{"formula": "alpha-quartz SiO2", "sg": "P3221", "case": "F on O's site next to S on O's site, charge 0, spin 1/2, about C1 symmetry, nucleus: F with 1 Si at 1.58 Å, part of the defect, 2.88 Å from the atom with the most spin", "xc": "HSE06", "remark": "this charge is never the stable one", "spin density integrated over the atom's Voronoi cell [electrons]": 0.001}
{"formula": "amine-functionalized monoclinic HfO₂(001) bearing 3.8 bridging NH₂ and 3.8 bridging OH groups per square nanometer", "case": "O atom (bonded to C, and to Hf of the surface; accepting an H bond from N) of intact adsorbed CO2, coverage = 0.95/nm2", "xc": "HSE06 ΔSCF on r2SCAN+rVV10 geometries", "remark": "not checked against measurements; the surface is metastable, as it has a lower form; at best metastable, as a reacted form is lower", "ΔBE(O 1s) vs. O bonded to C in CO₂(g) [eV]": -5.58}